Crystal & Space group & Method & Remark & ΔH$_{mix}$ relative to In$_2$GaAlO$_6$ (P1) and In$_2$GaScO$_6$ (P1) [meV/atom] \\
\hline
In$_4$Ga$_2$ScAlO$_{12}$ & No. 1 & DFT-HSE06 & doubtful: it includes the strain energy of another functional's geometry & 1.570 \\